Calculated properties

The carbon–yttrium complex (CO–YHf) in polar orthorhombic hafnium oxide (Pca2<sub>1</sub>) (charge 0, spin 1/2, on the O site with 4 Hf at a mean 2.18 Å, about C1 symmetry, nucleus: O with 2 Hf at 1.99 to 2.11 Å and 1 Y at 2.26 Å, 2.62 Å from the atom with the most spin) was studied in r2SCAN on HSE06 geometries (remark: the electron may be partly the host's own; in a test radical the isotropic part was over 25% off the all-electron value), where its ¹⁷O isotropic hyperfine coupling constant equals -20.7 MHz and its ¹⁷O dipolar hyperfine coupling T (A∥ = a<sub>iso</sub> + 2T) equals -5.81 MHz.